Simulation summary

Formula & Case & Theory & Remark & Result \\
\hline
gaseous SiFBr2I & name: dibromofluoroiodosilane & binary-encounter-Bethe (BEB) theory on G0W0 levels//ωB97X-D3(BJ) & not checked against measurements & total ionization cross section at an incident electron energy of 100 eV 15.8 Å²; total ionization cross section at an incident electron energy of 200 eV 12.0 Å²; total ionization cross section at an incident electron energy of 500 eV 6.83 Å²; total ionization cross section at an incident electron energy of 1000 eV 4.09 Å² \\
displacement of one H$_2$O from aqueous [Y(H$_2$O)$_8$]³⁺ by C$_2$H$_6$O$_7$P$_2$²⁻ to form [Y(C$_2$H$_6$O$_7$P$_2$)(H$_2$O)$_7$]⁺ & ligand, in any protonation state: 1-hydroxyethane-1,1-diphosphonate & PBE0-D3(BJ)/SMD//B3LYP-D4 with no outer waters & the same calculation in ωB97M-V/SMD missed its lab check; the method's mean absolute error on like measurements is 10.0 log units & binding constant expressed as log10 K at 25 °C 15.3 \\
β-Si$_3$N$_4$(0001) with NH$_2$ and NH coverages of 6.0 and 6.0 nm⁻² & band of the antisymmetric Si-N stretch of NH bonded to two Si (one mode per cell) at the reacting site after the step N-H* + MoCl5 → N-MoCl4* + HCl, 1.5 nm² cell & DFT-PBEsol & other bonds also changed, which the equation doesn't show; the product may have lower forms & average interatomic distance in the bonds that stretch 1.717 Å \\
initially clean Ru(0001) with 4.0 F atoms added per nm² & recoil ejection of F from the surface, kick along the outward normal to the F atom, which has 3 F-Ru bonds to the surface and lies 0.01 Å below the highest atom, 0.76 nm² cell at 0 K & PBEsol on r²SCAN geometries & the same calculation in r2SCAN missed its lab check on differences between elements' cohesive energies & energy cost of removing a neutral fluorine atom with all atomic positions fixed 4.51 eV \\